| formula | space group | system | theory | result |
|---|---|---|---|---|
| Pt₂NiAl₃ | R3m, #160 | +1% (112̄0) biaxial strain, out-of-plane dimension fixed | HSE | density of states within about 0.2 eV of the Fermi level 0.358 states/eV per atom; energy relative to the unstrained cell 3.089 meV/atom; mean in-plane stress, positive in tension 2.964 GPa |
| MoZnInF₆ | P312, #149 | - | mBEEF | hole mass (harmonic mean over directions) 3.417 m_e; largest spin moment on one atom 2.618 μB |
| MgSbAs | Pna2₁, #33 | - | DFT-LDA | electron effective mass 0.43 m_e |
| ordered PbS₀.₄Se₀.₆ | I4/mmm, #139 | - | r²SCAN | hole mass (harmonic mean over directions) 0.143 m_e |